formula  space group  theory  remark  formation enthalpy [eV atom⁻¹]
Mo2As2P  Cm  optB88-vdW  doubtful: it includes the strain energy of another functional's geometry  -0.28